First-principles data

crystal	symmetry	functional	shear modulus [GPa]	modulus of elasticity in tension [GPa]	experimental value
tetragonal CrNb5O4	P4/mmm, No. 123	DFT-r2SCAN	110	285	-
orthorhombic CrSbO3	Pnma, No. 62	r²SCAN+U	89	227	-
cubic hafnium dodecaboride	Fm-3m, No. 225	DFT-r2SCAN	215	497	-
hexagonal Pd6Sn2Ge	P-6, No. 174	DFT-r2SCAN	38	106	-
spinel zinc silicate	-	DFT-r2SCAN	83	221	-
orthorhombic gallium phosphate	Cmmm, No. 65	DFT-r2SCAN	151	378	-
monoclinic CaMgGe2O6	C2/c, No. 15	DFT-r2SCAN	59	148	-
orthorhombic Mn4Fe3S7	Pmmn, No. 59	DFT-PBEsol	16	39	-
Pt2CuGa	I4/mmm	DFT-r2SCAN	67.7	184	-
monoclinic Ti5Mn4	C2/m, No. 12	DFT-r2SCAN	61	153	-
orthorhombic YNb2O6	Pnma, No. 62	DFT-r2SCAN	80	209	-
rhombohedral Ca3CuOsO6	R-3c, No. 167	r²SCAN+U	50	131	-
orthorhombic SrNiN	Pnma, No. 62	DFT-PBEsol	34	87	-
monoclinic SrAcFePaO6	Pc, No. 7	r²SCAN+U	42	113	-
Y2O3	P63/mmc	DFT-r2SCAN	60	157	Y2O3 (Ia-3): shear modulus 69.6 GPa (ceramic, 298 K, extrapolated to zero porosity); Y2O3 (bixbyite, Ia-3): Young's modulus 175 GPa
LiFe2TcO6	P1	r²SCAN+U	70	181	-
trigonal Hf2Co3Al	P-3m1, No. 164	DFT-r2SCAN	96	243	-
tetragonal NiPd2	P4/mmm, No. 123	DFT-r2SCAN	70	187	-
rhombohedral Ni3Pt2Cu3	R-3m, No. 166	DFT-r2SCAN	78	208	-
Mg2Ti3O8	P63mc	DFT-r2SCAN	70	181	-
hexagonal RhSeF	P6_3mc, No. 186	DFT-r2SCAN	20	52	-
tetragonal germanium	I-42d, No. 122	DFT-r2SCAN	62	145	Ge (Fd-3m): shear modulus 53.82 GPa (298 K, quasi-isotropic), Young's modulus 132 GPa
tetragonal manganese bismuth	P4/mmm, No. 123	DFT-r2SCAN	15	40	-
cubic NiPd6Sn	Fm-3m, No. 225	DFT-PBEsol	52	144	-
monoclinic Nb2VTe4	P2_1/m, No. 11	r²SCAN+rVV10	34	85	-
tetragonal Fe3Co4Rh	P4/mbm, No. 127	DFT-r2SCAN	93	241	-
Magnéli phase V7O13	-	DFT-r2SCAN	96	249	-
hexagonal CuTcN2	P-6m2, No. 187	DFT-r2SCAN	106	279	-
La2Co3CuGe4	P-4m2	DFT-r2SCAN	65	162	-
Zr7B8N3	R3m	DFT-r2SCAN	208.4	489	-
cubic Fe3Rh	Fm-3m, No. 225	DFT-r2SCAN	87	230	-
hexagonal beryllium oxide	P6_222, No. 180	DFT-r2SCAN	150	371	BeO (P63mc): Young's modulus 310 GPa (ceramic); BeO (bromellite, P63mc): shear modulus 161.8 GPa (ultrasonic)